Within DFT-PBEsol, Al2In3P3As2 in Cm (+0.75% biaxial strain parallel to (001)) is found to have an a-axis lattice constant of 13.69 Å, a b-axis length of 4.118 Å, a c-axis length of 10.03 Å, a ρ_calc of 4.358 g/cm3, a mean distance to the closest neighbouring atom of 2.449 Å and a shortest Al–neighbor distance in the first coordination shell of 2.372 Å.

Within MACE-MPA-0 (machine-learned potential), Hg5S3Se2 in R3m (remark: without LO-TO splitting) is found to have a highest-frequency Γ mode without LO–TO splitting of 249 1/cm.